Computed values

Q: What does r2SCAN+rVV10 give for the (100) surface of silicon disulfide (P2_1/c)?
A: The ionization energy is 6.79 eV.